Lu incorporated on the Y sublattice (next to 4 P) in Y$_4$AsP$_2$ (P2$_1$/m, no. 11) (sublattice concentration 1/16) was studied in DFT (PBEsol), where its density of states within about 0.4 eV of the Fermi energy equals 0.579 states/eV per atom.
Cs2TaVCl12 (P2/m) was studied in HSE06 hybrid DFT, where its enthalpy of mixing ΔH$_{mix}$ from the C2/m end members CsVCl$_6$ and CsTaCl$_6$ equals 0.744 meV/atom.
A neutral Pt antisite on the In site in SrPtAuIn (R3m, no. 160) (32-atom supercell, referenced to the pure elements) was studied in DFT (PBEsol), where its E$_f$ equals 0.38 eV.
HfNb$_2$Sb (Cmcm, no. 63) was studied in r2SCAN+SOC, where its formation energy equals -0.34 eV atom⁻¹.
a MgCu$_5$(1 0 0) slab (C2/m, no. 12) (film 7.8 angstroms in thickness) was studied in WC (remark: doubtful: it includes the strain energy of another functional's geometry), where its surface energy per unit area equals 2.17 J/m2.
Within r2SCAN+D3(BJ), a sheet of W2STe3 (Pm) (2 layers) is found to have a mean NN distance of 2.610 angstrom, a height difference Δz between the highest and lowest atoms of 11.08 angstrom and a mean spacing of neighbouring layers of 7.048 angstrom.
Al incorporated on the Ga sublattice in V$_5$Ga$_2$Si (I4/mcm, no. 140) (25% Al doping) was studied in optPBE-vdW, where its density of states within about 0.4 eV of the Fermi energy equals 0.636 states/eV per atom.
Within rVV10, a sheet of SnPt$_2$S$_2$Se$_4$ (C2/m, no. 12) (2-layer stack) is found to have an E$_{vac}$ − E$_{CBM}$ of 4.96 eV.
Within r2SCAN meta-GGA, La incorporated on the Hf sublattice in HfTiF$_6$ (Fm$\bar{3}$m, no. 225) (sublattice concentration 1/4) is found to have a spin polarization near the Fermi level of 100 %, a net magnetic moment of the simulation cell (spin only) of 7 μB and a largest local spin magnetic moment μ$_{spin}$ of 1.372 μB.
Within r2SCAN+rVV10, Mg$_4$NiO$_5$ (C2/m, no. 12) (remark: doubtful) is found to have a m$_e$* of 3.10 m₀.
Within DFT (PBEsol), Si incorporated on the Ge sublattice in Fe$_2$AlGe (Fm$\bar{3}$m, no. 225) (sublattice concentration 1/8) is found to have a density of states within about 0.4 eV of the Fermi energy of 0.861 states/eV per atom and a largest local spin magnetic moment μ$_{spin}$ of 0.000 μB.
Within rev-vdW-DF2, a neutral H interstitial in Hf$_3$ZrSe$_6$Te$_2$ (P2/m, no. 10) (periodic cell with 24 atoms) is found to have a density of states within about 0.4 eV of the Fermi energy of 0.200 states/eV per atom.
Cu incorporated on the Au sublattice in Ti$_6$PtAu (Pm$\bar{3}$, no. 200) (sublattice concentration 1/4) was studied in SG4 (remark: doubtful: it includes the strain energy of another functional's geometry), where its substitution energy equals 1.43 eV.
Within AM05, Cu$_3$ScIn$_2$O$_6$ (C2/m, no. 12) is found to have a m$_e$* of 0.59 m₀.
Within HSE06 hybrid DFT, a (11-20) film of PdSnSe2 (about 8 Å thick (on the ordered crystal's own axes), with Fe for the outermost Sn) is found to have a density of states within about 0.2 eV of the Fermi energy of 0.297 states/eV per atom, a spin polarization near the Fermi level of 24.62 % and a largest local spin magnetic moment μ$_{spin}$ of 3.486 μB.
A neutral S antisite on the Se site in Ag$_2$TeS$_2$Se (Cc, no. 9) (periodic cell with 48 atoms) was studied in r2SCAN meta-GGA, where its mean outward displacement of first-shell atoms from the defect site equals -0.100 angstrom and its maximum host-atom displacement equals 0.133 angstrom.
a VCo$_3$Ni$_4$(1 0 0) slab (I4/mmm, no. 139) (film 6.9 angstroms in thickness) was studied in DFT (PBEsol) (remark: doubtful), where its surface energy per unit area equals 2.88 J/m2.
GaAl$_4$BP$_6$ (Cm, no. 8) was studied in M05, where its calculated energy band gap equals 2.58 eV.
The (001) surface of SrPd4Si2 (P42/mnm) (9.4 Å film) was studied in HSE12s, where its E$_{vac}$ − E$_F$ equals 3.59 eV.
Within DFT (PBEsol), Sb substituting for S (site 1 of 3) in 6H-ZnS (P63mc) (1 in 24) (remark: doubtful: the moment doesn't fit the electron count, so bands are partly filled on this k-mesh) is found to have a net magnetic moment of the simulation cell (spin only) of 0.556 μB and a largest local spin magnetic moment μ$_{spin}$ of 0.135 μB.
The (110) surface of TiPt (P4/mmm) (17.7 Å film) was studied in MEAM (force field), where its surface energy per unit area equals 2.87 J/m2.
A neutral F interstitial in double perovskite Ca2FeOsO6 (P21/c) (40-atom cell) was studied in r2SCAN+rVV10 (remark: doubtful: the cells may be in different spin or electronic states, so their differences needn't come from the stated change), where its net magnetic moment of the simulation cell (spin only) equals 19 μB.
A neutral vacancy on the S sublattice (site 2 of 2) in Pt$_5$S$_4$Se$_6$ (P$\bar{3}$m1, no. 164) (periodic cell with 45 atoms) was studied in r2SCAN+D3(BJ), where its mean outward displacement of first-shell atoms from the defect site equals 0.019 angstrom and its maximum host-atom displacement equals 0.160 angstrom.
an In$_2$Sn$_7$(10$\bar{1}$0) slab (P$\bar{3}$1m, no. 162) (film 19.7 angstroms in thickness) was studied in DFT (PBEsol), where its mean NN distance equals 3.164 angstrom, its slab thickness between the outermost nuclei equals 17.77 angstrom and its min. internuclear distance equals 3.061 angstrom.
Within MS0, Ag incorporated on the Mn sublattice in MnGaGe (P4/nmm, no. 129) (sublattice concentration 1/8) (remark: doubtful) is found to have a net magnetic moment of the simulation cell (spin only) of 22.38 μB.
Within r2SCAN meta-GGA, a HgPb$_2$Br$_4$(0 0 1) slab (C2/m, no. 12) (film 21.7 angstroms in thickness) is found to have a calculated energy band gap of 2.29 eV.
Within mTASK, a neutral Li antisite on the Cr site in NaLi$_2$CrO$_4$ (I$\bar{4}$2m, no. 121) (periodic cell with 32 atoms) is found to have a net magnetic moment of the simulation cell (spin only) of 2.945 μB and a largest local spin magnetic moment μ$_{spin}$ of 0.887 μB.
a Ca$_2$AuGa(0 1 0) slab (Amm2, no. 38) (film 4.1 angstroms in thickness) was studied in DFT (PBEsol), where its surface energy per unit area equals 0.72 J/m2.
In incorporated on the Al sublattice in C11b Cr$_2$Al (I4/mmm, no. 139) (sublattice concentration 1/9) was studied in HSE06 hybrid DFT, where its substitution energy equals 1.56 eV.
Within PBEsol+SOC, Mn substituting for Ir (site 1 of 2) in Ti6Ir7Al16 (Fm-3m) (1 in 7) is found to have a density of states within about 0.4 eV of the Fermi energy of 0.588 states/eV per atom, a net magnetic moment of the simulation cell (spin only) of 2.665 μB, a largest local spin magnetic moment μ$_{spin}$ of 1.979 μB and a maximum absolute site-resolved orbital moment m$_{orb}$ of 0.036 μB.
C incorporated on the N sublattice in SrNiSiN (P4/nmm, no. 129) (sublattice concentration 1/8) was studied in r2SCAN meta-GGA, where its substitution energy equals 3.08 eV.
Within HSE06 hybrid DFT, a Ni$_6$In$_2$SnSb(11$\bar{2}$0) slab (P$\bar{6}$m2, no. 187) (film 8.3 angstroms in thickness) is found to have a density of states within about 0.2 eV of the Fermi energy of 0.402 states/eV per atom.